Calculated properties

DFT (LDA) run on hexagonal sodium hydride [P63/mmc, No. 194] finished: calculated energy gap = 2.07 eV
r2SCAN+D3(BJ)-ATM run on orthorhombic BaZn2O3 [Immm, No. 71] finished: ε_∞ (isotropic average) = 4.363, long-wavelength index of refraction (isotropic average) = 2.089
hybrid DFT (HSE06) run on tetragonal Sc2GaAlN4 [P4/mmm, No. 123], at 1.5 GPa finished: calculated minimum direct energy gap = 1.932 eV
r2SCAN+D3(BJ) run on trigonal TaZr2Se6 [P-3m1, No. 164] finished: cell volume per atom = 24.2 Å³ per atom
sX-LDA run on rhombohedral ScAlF6 [R-3, No. 148] finished: calculated energy gap = 9.90 eV
hybrid DFT (HSE06) run on rhombohedral CaPdAgGa [R3m, No. 160], on the lattice of CaPdCuGa finished: calculated energy gap = 0.00 eV
DFT (r2SCAN) run on tetragonal Zr2As [I4/mmm, No. 139], +2% uniaxial strain along [001] finished: density of states within about 0.2 eV of the Fermi energy = 0.556 states/eV per atom, E(ε) − E(0) = 4.706 meV atom⁻¹, axial stress under uniaxial loading (tensile positive) = 3.792 GPa
GFN1-xTB (tight binding) run on tetragonal In3BP4 [P-4m2, No. 115] finished: polycrystalline shear modulus in the Voigt-Reuss-Hill approximation = 25.96 GPa, Young's modulus (Voigt–Reuss–Hill average) = 70.40 GPa, elastic tensor component C11 = 112.5 GPa, elastic tensor component C12 = 53.66 GPa, elastic tensor component C13 = 69.72 GPa, elastic tensor component C33 = 129.6 GPa
PET-MAD-S 1.6 (machine-learned potential) run on Mg5PdSn [P4/mmm] finished: B_0 = 51 GPa
PET-MAD-S 1.6 (machine-learned potential) run on trigonal CaSr5As4 [P-3m1, No. 164] finished: lowest Γ-point phonon frequency excluding acoustic modes (imaginary reported as negative) = 51.99 cm⁻¹
mBJ run on tetragonal MgCdSeS [I41md, No. 109] finished: orientationally averaged effective hole mass (harmonic average) = 0.524 mₑ
EV93 run on orthorhombic zinc metavanadate [Amm2, No. 38], +2% biaxial strain in the (001) plane finished: ε_∞ (isotropic average) = 3.925, long-wavelength index of refraction (isotropic average) = 1.981